Computed values

Q: What does DSH give for Al2S3 (Imm2) (lattice parameters set to Al2Se3 values)?
A: The calculated energy band gap is 4.07 eV.
In the lab, unstrained Al2S3 (wurtzite) shows a band gap of 4.1 eV (298 K).